{"formula": "monoclinic ZrO2", "sg": "P21/c", "case": "Os on Zr's site, charge +1, spin 3/2, about C1 symmetry, nucleus: Zr with 7 O at 2.04 to 2.35 Å, 3.38 Å from the atom with the most spin", "xc": "DD-PBE0 on HSE06 geometries", "remark": "not checked against measurements", "⁹¹Zr nuclear quadrupole coupling constant (NQCC) [MHz]": -29.6}